Simulation summary

According to LDA, a Pb substitutional on Ga in L21 Co$_{2}$MnGa (1 of 8 replaced) (remark: doubtful) has a total spin magnetic moment of the cell of 33.42 μ_B.
According to r2SCAN, a W substitutional on Zr in tetragonal ZrPdAg [P4/nmm, No. 129] (1 of 8 replaced) (remark: doubtful) has a substitutional energy of 1.31 eV.